DFT results

LC-ωPBE-D3(BJ)/SMD//B3LYP-D4 run on Ge-N bond-breaking reaction in wet etching of an oxidized germanium nitride surface (modeled as the cluster Ge(OH)3-NHGe(OH)3) by aqueous HCl, 1 M pre-complexed etchant, +3 explicit H2O, associative route (remark: this method missed its lab check) finished: overall free-energy barrier ΔG‡ (25 °C, largest climb from the reactants or any earlier minimum) = 30.8 kJ mol⁻¹, log10 of the reaction rate per bond in 1/s from the Eyring equation at 25 °C with the preassociated etchant complex at 1 M = 7.4
ωB97M-V/C-PCM//B3LYP-D4 run on aqueous cleavage of the Si-O bond of Si(OH)3-OCH3 (a cluster model of deposited SiO2) by F⁻, microsolvated by 3 extra waters, 1 mol/L etchant, associative route (remark: this method missed its lab check) finished: overall free-energy barrier ΔG‡ (25 °C, largest climb from the reactants or any earlier minimum) = 62.9 kJ mol⁻¹, log10(k_Eyring/s⁻¹) per bond at 25 °C with 1 mol/L etchant = 1.8
PBE0-D3(BJ)/SMD//B3LYP-D4 run on Hf–N bond breaking by OH⁻(aq) in the Hf(OH)3-NH2 cluster model of an oxidized Hf nitride surface, 3 additional explicit water molecules, 1 M etchant, hydrolysis (remark: this method missed its lab check; the metal has fewer neighbors than in many solids, so may react far more easily than its film; the metal may hold too few waters; ωB97M-V's barriers on metals are below measured ones) finished: overall free-energy barrier ΔG‡ (25 °C, largest climb from the reactants or any earlier minimum) = 44.0 kJ mol⁻¹, log10(k_Eyring/s⁻¹) per bond at 25 °C with 1 mol/L etchant = 5.1
ωB97M-V/C-PCM//B3LYP-D4 run on the aqueous cleavage of the Si-O bond of Si(OH)-O at a corner of the prism Si6O9, on the edge between its two triangles, whose other corners bear H (a cluster model of SiO2) by water, 3 further explicit waters, in pure water, associative path (remark: this method missed its lab check) finished: overall free-energy barrier ΔG‡ (25 °C, largest climb from the reactants or any earlier minimum) = 104.3 kJ mol⁻¹, per-bond log10 TST rate (rate in s⁻¹) in water alone at T = 25 °C = -5.5
LC-ωPBE-D3(BJ)/SMD//B3LYP-D4 run on Si(SiH3)F2-H + F⁻ (aqueous Si-H cleavage, Si cluster model), 3 additional explicit water molecules, 1 M etchant, associative pathway, not the lowest path found (remark: this method missed its lab check) finished: overall free-energy barrier ΔG‡ (25 °C, largest climb from the reactants or any earlier minimum) = 106.0 kJ mol⁻¹
r²SCAN-D4/SMD//B3LYP-D4 run on wet-etch step in which aqueous HF2⁻ breaks the Si-Sn bond of the SiGeSn cluster model SiH3-SnH3, microsolvated by 3 extra waters, 1 mol/L etchant, associative route (remark: this method missed its lab check) finished: overall free-energy barrier ΔG‡ (25 °C, largest climb from the reactants or any earlier minimum) = 55.3 kJ mol⁻¹, log10(k_Eyring/s⁻¹) per bond at 25 °C with 1 mol/L etchant = 3.1
ωB97M-V/C-PCM//B3LYP-D4 run on H3O⁺-mediated Si–N bond hydrolysis in Si(OH)3–NHCH3 (SiCN cluster model) in aqueous solution, 3 additional explicit water molecules, 1 M etchant, associative pathway, not the lowest path found (remark: this method missed its lab check; ωB97M-V's Si-N barriers are far below those from measured etch rates) finished: overall free-energy barrier ΔG‡ (25 °C, largest climb from the reactants or any earlier minimum) = 44.9 kJ mol⁻¹
LC-ωPBE-D3(BJ)/SMD//B3LYP-D4 run on aqueous-phase oxidation of Si(OH)F2-SiH3 (a model cluster for silicon) by HO2⁻ at the Si-Si bond, stepwise oxidation mechanism, 3 additional explicit waters, etchant concentration 1 mol/L (remark: this method missed its lab check) finished: overall free-energy barrier ΔG‡ (25 °C, largest climb from the reactants or any earlier minimum) = 45.0 kJ mol⁻¹, log10(k_Eyring/s⁻¹) per bond at 25 °C with 1 mol/L etchant = 4.9
r²SCAN-D4/SMD//B3LYP-D4 run on H3PO4-mediated Si–N bond hydrolysis in Si(CH3)(OH)2–NHSiH3 (SiCN cluster model) in water, microsolvated by 3 extra waters, 1 mol/L etchant, associative route (remark: this method missed its lab check; ωB97M-V's Si-N barriers are far below those from measured etch rates) finished: overall free-energy barrier ΔG‡ (25 °C, largest climb from the reactants or any earlier minimum) = 40.4 kJ mol⁻¹, log10(k_Eyring/s⁻¹) per bond at 25 °C with 1 mol/L etchant = 5.7
PBE0-D3(BJ)/SMD//B3LYP-D4 run on OH⁻-induced rupture of the Si–H bond of SiF3-H in aqueous media, microsolvated by 3 extra waters, 1 mol/L etchant, associative route (remark: this method missed its lab check) finished: overall free-energy barrier ΔG‡ (25 °C, largest climb from the reactants or any earlier minimum) = 92.4 kJ mol⁻¹, log10(k_Eyring/s⁻¹) per bond at 25 °C with 1 mol/L etchant = -3.4
ωB97M-V/SMD//B3LYP-D4 run on ethylenediamine-assisted hydrolysis of the Si–Si bond in the silicon cluster model Si(SiH3)(OH)2-SiH3 in aqueous solution, 3 additional explicit water molecules, 1 M etchant, associative pathway, not the lowest path found (remark: this method missed its lab check) finished: overall free-energy barrier ΔG‡ (25 °C, largest climb from the reactants or any earlier minimum) = 59.2 kJ mol⁻¹
ωB97M-V/SMD//B3LYP-D4 run on aqueous cleavage of the Si-O bond of Si(OSiH3)2(CH3)-OSiH3 (a cluster model of a low-k organosilicate) by HF with acetic acid, 1 M pre-complexed etchant, +3 explicit H2O, associative route (remark: this method missed its lab check) finished: overall free-energy barrier ΔG‡ (25 °C, largest climb from the reactants or any earlier minimum) = 71.5 kJ mol⁻¹, log10 of the reaction rate per bond in 1/s from the Eyring equation at 25 °C with the preassociated etchant complex at 1 M = 0.3
ωB97M-V/C-PCM//B3LYP-D4 run on water-induced Ga–P bond scission in aqueous Ga(OH)2(H2O)-PH2 (a molecular model of GaP), 1 further explicit water, in pure water, hydrolysis (remark: this method missed its lab check; the metal has fewer neighbors than in many solids, so may react far more easily than its film; the metal may hold too few waters; ωB97M-V's barriers on metals are below measured ones) finished: overall free-energy barrier ΔG‡ (25 °C, largest climb from the reactants or any earlier minimum) = 77.3 kJ mol⁻¹, per-bond log10 TST rate (rate in s⁻¹) in water alone at T = 25 °C = -0.8
LC-ωPBE-D3(BJ)/SMD//B3LYP-D4 run on the aqueous cleavage of the Si-O bond of Si(NH2)3-OSiH3 (a cluster model of silicon oxynitride) by HF, 3 further explicit waters, etchant at 1 mol/L, associative path (remark: this method missed its lab check; probably overstates the barrier, as another protonated group would leave first) finished: ΔG‡ at 25 °C (maximum rise in G from the reactants or any prior on- or off-path minimum) = 71.8 kJ mol⁻¹, log10(k_Eyring/s⁻¹) per bond at 25 °C with 1 mol/L etchant = 0.2
DLPNO-CCSD(T)/CBS//B3LYP-D4 plus ωB97M-V/SMD solvation run on cleavage of the Si–Si bond in the Si cluster model Si(SiH3)(OH)F-SiH3 by HF in water, 3 additional explicit water molecules, 1 M etchant, associative pathway, not the lowest path found (remark: this method missed its lab check) finished: overall free-energy barrier ΔG‡ (25 °C, largest climb from the reactants or any earlier minimum) = 87.1 kJ mol⁻¹
ωB97M-V/C-PCM//B3LYP-D4 run on water-induced Ge–O bond scission in the SiGe-oxide model cluster GeF3-OSiH3 in aqueous media, associative pathway in pure water, 3 extra explicit H2O (remark: this method missed its lab check) finished: overall free-energy barrier ΔG‡ (25 °C, largest climb from the reactants or any earlier minimum) = 44.7 kJ mol⁻¹, per-bond log10 TST rate (rate in s⁻¹) in water alone at T = 25 °C = 5.0